First-principles data

When CuPd(110) on Ta2O5(100) (B-type pentoxide structure) is calculated with r2SCAN+rVV10, the interfacial separation is 2.03 Å.
We ran r2SCAN+rVV10 on Cu(001)/Sb2O3(100) and found that its interfacial separation is 2.27 Å.
When Co(0001) on Si-ended La2SiO5(010) (X1 oxyorthosilicate structure) is calculated with r2SCAN+rVV10, the interfacial separation is 1.94 Å.
When Sc(0001)/Ru-terminated RuSi(111) is calculated with r2SCAN+rVV10, the interfacial separation is 1.58 Å.
When Rh(111)/B-terminated TiB2(0001) is calculated with r2SCAN+rVV10, the interfacial separation is 1.91 Å.
We ran r2SCAN+rVV10 on CuAu(101)/AlN(10−10) and found that its interfacial separation is 2.22 Å.
We ran r2SCAN+rVV10 on In(101)/ScPO4(100) and found that its interfacial separation is 2.50 Å.
When Na(110)/brookite-type TiO2(001) is calculated with r2SCAN+rVV10, the interfacial separation is 1.51 Å.
When Ag(001)/LiGaO2(010) is calculated with r2SCAN+rVV10, the interfacial separation is 2.03 Å.
We ran r2SCAN+rVV10 on Co(0001)/La2O3(0001) and found that its interfacial separation is 1.80 Å.
When Al(111)/Ta2O5(111) is calculated with r2SCAN+rVV10, the interfacial separation is 1.76 Å.
When TiAl(101)/rutile-type GeO2(110) is calculated with r2SCAN+rVV10, the interfacial separation is 1.74 Å.
When Zn(0001)/MgTiO3(10−14) is calculated with r2SCAN+rVV10, the interfacial separation is 2.10 Å.
When Au(001)/Al-terminated AlB2(10−14) is calculated with r2SCAN+rVV10, the interfacial separation is 0.64 Å.
When Cr(110)/BaO(110) is calculated with r2SCAN+rVV10, the interfacial separation is 1.30 Å.
We ran r2SCAN+rVV10 on Cu(001)/HfSiO4(101) and found that its interfacial separation is 2.17 Å.
When Ni(001) on ZrO2(100) (polar orthorhombic hafnia structure) is calculated with r2SCAN+rVV10, the interfacial separation is 1.52 Å.
We ran r2SCAN+rVV10 on Ni(111)/rutile-type SiO2(110) and found that its interfacial separation is 1.81 Å.
We ran r2SCAN+rVV10 on Ta(110)/MoSi-terminated Mo3Si(001) and found that its interfacial separation is 2.08 Å.
When Rh(001)/Li2O(111) is calculated with r2SCAN+rVV10, the interfacial separation is 1.97 Å.
When Cu(001)/rutile-type GeO2(100) is calculated with r2SCAN+rVV10, the interfacial separation is 1.76 Å.
We ran r2SCAN+rVV10 on TiN(001)/LaPO4(001) and found that its interfacial separation is 1.93 Å.
We ran r2SCAN+rVV10 on CuPd(110)/AlF3(10−10) and found that its interfacial separation is 2.51 Å.
We ran r2SCAN+rVV10 on CuAu(101)/baddeleyite-type ZrO2(001) and found that its interfacial separation is 1.86 Å.